Computed values

gas-phase protolytic ligand exchange between HfI4 and CH3CH(CH3)OH forming Hf(CH3CH(CH3)O)I3 and HI by transition-state theory with Eckart tunneling on PW6B95-D3(BJ)//ωB97X-D3(BJ) (remark: the same calculation in ωB97M-V missed its lab check on rates) -> log10 of the bimolecular rate constant in cm³/(molecule·s) at 100 °C (high-pressure limit) -14.6, log10 of the bimolecular rate constant in cm³/(molecule·s) at 200 °C (high-pressure limit) -14.7, log10 of the bimolecular rate constant in cm³/(molecule·s) at 300 °C (high-pressure limit) -14.7, log10 of the bimolecular rate constant in cm³/(molecule·s) at 400 °C (high-pressure limit) -14.6
Al2Y (Fd-3m), interstitial O next to a vacancy of Al by r2SCAN (remark: not checked against measurements) -> formation energy above that of the most favorable O site, at the Al-rich extreme where the formation energy of a native defect falls to zero 2.09 eV, formation energy above that of the most favorable O site, at the Y-rich extreme where the formation energy of a native defect falls to zero 0.74 eV, ΔEf relative to the most stable O site (midpoint chemical potentials) 1.41 eV
gaseous SiMe(CF3), name: methyl(trifluoromethyl)silicon by binary-encounter-Bethe (BEB) theory on G0W0 levels//ωB97X-D3(BJ) (remark: not checked against measurements) -> electron energy at the peak of the ionisation cross section 89 eV
titanium monosilicide (Pnma, orthorhombic), interstitial Ge atom by r2SCAN (remark: not checked against measurements; it pushes an atom of Si off its site) -> solution energy of Ge relative to bulk Ge 4.36 eV
pristine Pt(111), ordered monolayer of the phosphonic acid C6H7O3P (R-PO(OH)2 → RPO3H* + ½ H2, R = phenyl), 4.28 molecules/nm², 2 per cell by r2SCAN+rVV10 on rev-vdW-DF2 geometries (remark: not checked against measurements) -> energy of reaction per attached molecule starting from the unfunctionalised substrate and the gas (negative if downhill) -1.36 eV, substrate workfunction (WF) before SAM deposition 5.84 eV
GaN(0001) with three F for every four top Ga atoms, reaction Ga(OCH3)2* + F* + Si(CH3)3(OCH3)(g) → Ga(OCH3)3* + SiF(CH3)3(g) at a top Ga atom (originally bonded to 3 N and 3 F), surface unit cell of 1.40 nm² by ωB97M-V//r2SCAN+rVV10 (remark: not checked against measurements; a state may be metastable; the polar slab has an unscreened field) -> ligand-uptake reaction energy -0.55 eV
single Ga atom adsorbed on monolayer hexagonal BN by transition-state theory on rev-vdW-DF2 with r2SCAN+rVV10's prefactor (remark: the same calculation in r2SCAN+rVV10 missed its lab check on barriers; only a scale, as the barrier is under 3 kT) -> adatom hop rate per path along the easy diffusion direction at 25 °C 3.5e+11 s⁻¹, adatom hop rate per path along the easy diffusion direction at 100 °C 4.1e+11 s⁻¹, adatom hop rate per path along the easy diffusion direction at 250 °C 4.9e+11 s⁻¹, adatom hop rate per path along the easy diffusion direction at 400 °C 5.4e+11 s⁻¹
gas-phase ligand exchange WH2Cp2 + Al(C2H5)3 → WH(C2H5)Cp2 + AlH(C2H5)2 by ωB97X-D3(BJ) -> 298 K reaction entropy at 1 bar -5.7 J/(mol K), ΔZPE of reaction 1.3 kJ/mol
•N=Si2 center near the Si3N4 interface with polar GaN surfaces, interface 1, GaN (0001) (Ga face)/amorphous Si3N4, d = 5.4 Å into the Si3N4 by TASK (remark: one site in one model; the same calculation in HSE06 missed its lab check) -> ε(+1/0) − E_VBM, GaN 0.82 eV, ε(0/-1) − E_VBM, GaN 1.33 eV
rhombohedral LAO, Sb at the Al position, net spin moment: 0 μB for charge +2, 1 μB for charge +1 by HSE06 (remark: one charge is never the lowest (negative U); such barriers missed their lab check, and real ones can be far lower) -> classical hole trapping barrier from configuration-coordinate potential energy curves, defect charge +1 before capture 2.08 eV
wurtzite ZnO (P63mc), Se on O's site, net spin 0 μB at charge +2 and 1 μB at charge +1 by HISS (remark: one vibration describes it poorly; such values missed their lab check) -> ħω_eff, charge state q = +2, along the +2/+1 configuration coordinate 46 meV, ħω_eff, charge state q = +1, along the +2/+1 configuration coordinate 30 meV
4H-silicon carbide (P63mc, hexagonal), As at the Si position next to vanadium at the Si position, Si(h) and Si(k) sites, total magnetization 1 μ_B (q = +1) and 2 μ_B (q = 0) by HSE06 + one-dimensional multiphonon theory (remark: from an extrapolated curve; other routes probably dominate; such values missed their lab check badly, and real capture can be far faster) -> direct MPE hole capture cross section at 300 K (initial charge 0) 6.1e-21 cm², direct MPE hole capture cross section at 150 K (initial charge 0) 5.9e-21 cm², direct MPE hole capture cross section at 450 K (initial charge 0) 1.1e-20 cm², direct multiphonon rate coefficient for hole capture at T = 300 K into the defect with initial charge q = 0 5.6e-14 cm³/s, Ea(σp) near 300 K, q = 0 before capture 0.02 eV
amorphous HfO2 with 6.7 F per nm², with adsorbed Si2Cl6, coverage 0.84 × 10¹⁴ cm⁻², molecular state by r2SCAN+rVV10 (remark: not checked against measurements; one small patch, and a learned potential made the glass; the surface is metastable, as it has a lower form; at best metastable, as a reacted form is lower in r2SCAN+rVV10) -> adsorption energy, defined as E(adsorbate/surface) − E(surface) − E(free adsorbate) -1.09 eV
the gas-phase oxygen transfer IrH(PF3)3 + N2O → IrH(O)(PF3)3 + N2 by PW6B95-D3(BJ)//ωB97X-D3(BJ) (remark: the same calculation in ωB97M-V missed its lab check on transition metals' reaction enthalpies; a species has a lower, rearranged form; strong spin-orbit coupling is left out; a species is a high-lying triplet, not what would really form) -> enthalpy of reaction at 298 K -12.2 kJ/mol
α-cristobalite SiO2(101) with 4.9 single silanols per nm², band of the bend of OH bonded to Hf and Si (one mode per cell) at the reacting site after the step Hf-O-H* + ZrCl4 → Hf-O-ZrCl3* + HCl (earlier: HfCl4 binds at O-H and loses Cl as HCl, then H2O replaces the grafted group's Cl with OH, releasing HCl (three times)), 1.6 nm² cell by r2SCAN+rVV10 (remark: not checked against measurements; the product may have lower forms) -> per-cell infrared absorption intensity for light polarized normal to the surface 150 km/mol
first transition state in the aqueous cleavage of the Si-O bond of Si(OH)3-OH by H2PO4⁻, 3 further explicit waters, etchant at 1 mol/L, associative path; at this point: Si-O forms by ωB97M-V/SMD//B3LYP-D4 -> Si-O WBO (bond to leaving group) 0.72, IAO partial charge of the central Si 1.89 e, IAO partial charge of the leaving oxygen atom -0.93 e, Wiberg index for the partially formed Si-O bond 0.27